Calculations on Ag$_{2}$PbSnS$_{2}$Se$_{2}$ (space group No. 5) with hybrid DFT (HSE06) yield a heat of formation of -0.37 eV atom⁻¹.